{"compound": "MoC", "space_group": "P-6m2", "system": "Co on C's site", "method": "RPBE on r²SCAN geometries", "remark": "not checked against measurements", "solution energy (against bulk Co and diamond) [eV]": 4.78}
{"compound": "hexagonal CaIn2", "space_group": "P6_3/mmc", "system": "geometry optimized at the r²SCAN level", "method": "r²SCAN+SOC", "product ρλ of resistivity and mean free path (constant mean free path, along a) [×10⁻¹⁶ Ω m²]": 61.9, "product ρλ of resistivity and mean free path (constant mean free path, along c) [×10⁻¹⁶ Ω m²]": 137, "product ρλ of resistivity and mean free path (constant mean free path, from the conductivity's mean over directions) [×10⁻¹⁶ Ω m²]": 75.7}